DFT results

r²SCAN predicts that TaSiC2 in P-4m2 (lattice fixed to that of TiSiC2) has a mean nearest-neighbor separation of 1.933 Å and an average Ta-site bond length (4 nearest neighbors) of 2.048 Å.